Computed values

HSEsol gives cubic MoF$_3$ in Pm-3m a calculated energy gap of 2.6 eV.

HSE06 hybrid DFT gives tetragonal PbSn$_2$ZnTe$_4$ in P4mm a calculated energy gap of 0.0 eV.

HSE06 hybrid DFT predicts that rhombohedral BiAlO$_3$ (+1% biaxial strain in the (10-10) plane) has a calculated energy gap of 4.2 eV.

r2SCAN meta-GGA gives Hf3TiO8 in Pmmm a calculated energy gap of 2.0 eV.

HSE06 hybrid DFT predicts that monoclinic RbMoO$_3$Cl in P2$_1$/m (on the lattice of RbUO3Cl) has a calculated energy gap of 2.3 eV.

vdW-DF-C09 gives orthorhombic CrFCl$_2$ in Immm a calculated energy gap of 0.6 eV.

B3LYP gives monoclinic Cu$_2$ZnSiSSe$_3$ in Cm (Cm order with 67% unlike pairs) a calculated energy gap of 2.1 eV.

HISS gives orthorhombic MoCo in Pnma a calculated energy gap of 0.0 eV.

DFT-LDA gives orthorhombic perovskite YScO$_3$ a calculated energy gap of 4.4 eV. In the lab, YScO3 (amorphous) shows a band gap of 6.0 eV (film).

HSE06 hybrid DFT predicts that tetragonal LaLuAl$_2$O$_6$ in P4/mmm (at 12 GPa) has a calculated energy gap of 4.8 eV.

HSE06+D3(BJ) gives trigonal TiPt$_2$Se$_3$Te$_3$ in P31m (-1.2% biaxial strain in the (0001) plane) a calculated energy gap of 0.7 eV.

HSE06 hybrid DFT predicts that rhombohedral ordered SnHgSe$_{1.5}$Te$_{0.5}$ in R3m has a calculated energy gap of 0.0 eV.